hexagonal LiZnSb, under 1.5 GPa | PBE+D3 | electron effective mass m*: 0.13 mₑ